DFT results

| compound | case | theory | result |
|---|---|---|---|
| intermediate of the gas-phase addition MoO2(acac)2 + BH3 → MoH(O)(BH2O)(acac)2 | singlet, with both the old and the new bonds; acac: acetylacetonate | ωB97X-D3(BJ) | B–H distance (bond broken in the reaction) 1.36 Å; Mayer bond order (MBO) of the B–H bond cleaved during the reaction 0.46; r_Mo–H (bond formed during the reaction) 1.81 Å; MBO of the Mo–H bond that forms in the reaction 0.53; r_B–O (bond formed during the reaction) 1.44 Å; MBO of the B–O bond that forms in the reaction 0.92 |
| transition state of the gas-phase ligand exchange WH2Cp2 + BCl3 → WHCp2Cl + BHCl2 | on the singlet potential energy surface | ωB97X-D3(BJ) | length of the forming B–H bond 1.22 Å; BO_Mayer(B–H) of the forming bond 0.75 |